DFT results

According to MGGAC, intermetallic Zr$_{3}$VNi$_{8}$Ga$_{4}$ (Pm$\bar{3}$m, no. 221) has a density of states within about 0.4 eV of the Fermi energy of 0.659 states/eV per atom.

According to HSE06, C$_{2}$Hf$_{7}$N$_{2}$Ti (Pmm2, no. 25) has a density of states within about 0.4 eV of the Fermi energy of 0.360 states/eV per atom.

According to r2SCAN, ordered V$_{3}$W$_{0.5}$Mo$_{0.5}$ (Amm2, no. 38) has a density of states within about 0.4 eV of the Fermi energy of 1.234 states/eV per atom.

At the r2SCAN level, intermetallic Zr$_{3}$Co$_{2}$In$_{3}$ (P31m, no. 157) shows a density of states within about 0.4 eV of the Fermi energy of 0.552 states/eV per atom.

At the PBEsol level, neutral Sc$_{\mathrm{i}}$ in intermetallic Sc$_{8}$Ta (I4/mmm, no. 139) (cell size N$_{atoms}$ = 27) shows a density of states within about 0.4 eV of the Fermi energy of 1.382 states/eV per atom.

At the r2SCAN+D3(BJ)-ATM level, La substituting for Ca (next to 3 Ba, 1 Ca and 4 Sr) in Ba2Sr2Ca3 (R-3m) (1 in 12) shows a density of states within about 0.4 eV of the Fermi energy of 1.382 states/eV per atom.

According to MGGAC, Sc5SiTe4 (I4/m) has a density of states within about 0.4 eV of the Fermi energy of 0.510 states/eV per atom.

According to HSE06, Sn substituting for Al (next to 3 N) in Ga3Al3N4As2 (P3m1) (1 in 9) has a density of states within about 0.4 eV of the Fermi energy of 0.067 states/eV per atom.

At the HSE06 level, neutral Co$_{\mathrm{Ge}}$ (9-fold site) in La$_{2}$CoGe$_{2}$ (lanthanum cobalt germanide) (C2/m, no. 12) (cell size N$_{atoms}$ = 30) shows a density of states within about 0.4 eV of the Fermi energy of 0.358 states/eV per atom, a spin polarization near E$_{F}$ of -22.97 %, a total spin moment m$_{s}$ of the cell of 6.544 μB and a maximum atom-resolved spin moment of 1.818 μB.

According to HSE12s, 4H-BaO$_{3}$Ru has a density of states within about 0.4 eV of the Fermi energy of 0.441 states/eV per atom.

At the MS0 level, TiTa$_{2}$VSi$_{8}$ (titanium tantalum vanadium silicide) (C2, no. 5) shows a density of states within about 0.4 eV of the Fermi energy of 0.415 states/eV per atom.

At the GFN1-xTB (tight binding) level, C$_{6}$Si$_{5}$W (P2, no. 3) shows a density of states within about 0.4 eV of the Fermi energy of 0.438 states/eV per atom.

According to PBEsol, neutral V$_{\mathrm{Pt}}$ (next to 6 La and 1 Ru) in intermetallic La$_{6}$RuPt$_{2}$Pd (R3, no. 146) (cell size N$_{atoms}$ = 30) has a density of states within about 0.4 eV of the Fermi energy of 0.896 states/eV per atom.

At the optPBE-vdW level, Au substituting for Mg in Mg2Pd8Zn (P4/mmm) (12.5% Au) shows a density of states within about 0.4 eV of the Fermi energy of 0.788 states/eV per atom.

According to LDA, S$_{5}$Te$_{3}$V$_{2}$W$_{2}$ (Pm, no. 6) has a density of states within about 0.4 eV of the Fermi energy of 0.561 states/eV per atom.

According to HSE12s, Li$_{\mathrm{Cu}}$ in intermetallic SrNiCuGa (R3m, no. 160) (substituted fraction x = 1/8) has a density of states within about 0.4 eV of the Fermi energy of 0.469 states/eV per atom.

According to LDA, Ba$_{3}$SrRu$_{2}$O$_{9}$ (barium strontium ruthenium oxide) (P$\bar{3}$m1, no. 164) has a density of states within about 0.4 eV of the Fermi energy of 0.599 states/eV per atom and a maximum atom-resolved spin moment of 0.001 μB.

According to r2SCAN+rVV10, intermetallic RuNiGaAl (Pmmm, no. 47) has a density of states within about 0.4 eV of the Fermi energy of 0.296 states/eV per atom.

At the r2SCAN+SOC level, intermetallic Cu$_{6}$Zn$_{6}$In (C2/m, no. 12) shows a density of states within about 0.4 eV of the Fermi energy of 0.202 states/eV per atom.

At the HSEsol level, Ga$_{\mathrm{In}}$ in intermetallic Mg$_{7}$In (Fm$\bar{3}$m, no. 225) (substituted fraction x = 1/8) (remark: doubtful) shows a density of states within about 0.4 eV of the Fermi energy of 0.352 states/eV per atom.

According to PBEsol, neutral Fe$_{\mathrm{Mn}}$ in intermetallic MnFe$_{2}$PtNi$_{2}$ (P4mm, no. 99) (cell size N$_{atoms}$ = 54) (remark: not the ground state) has a density of states within about 0.4 eV of the Fermi energy of 0.983 states/eV per atom, a spin polarization near E$_{F}$ of -29.64 %, a total spin moment m$_{s}$ of the cell of 92.82 μB and a maximum atom-resolved spin moment of 3.252 μB.

According to HSE06, Mg$_{15}$PbGe$_{8}$ (magnesium lead germanide) (I$\bar{4}$m2, no. 119) has a density of states within about 0.4 eV of the Fermi energy of 0.210 states/eV per atom.

At the LDA level, W$_{\mathrm{Ta}}$ in intermetallic TaRhAl$_{2}$ (P4/mmm, no. 123) (substituted fraction x = 1/8) shows a density of states within about 0.4 eV of the Fermi energy of 0.372 states/eV per atom.

According to TM, Co2Al5 (P63/mmc) has a density of states within about 0.4 eV of the Fermi energy of 0.285 states/eV per atom.